Simulation summary

According to r2SCAN, hcp Cd in P63/mmc (-1.5% uniaxial strain along [11-20]) (remark: doubtful: the k-mesh, or the interpolation on it, may be too coarse) has a first-shell Cd bond distance (max.) of 3.378 angstrom.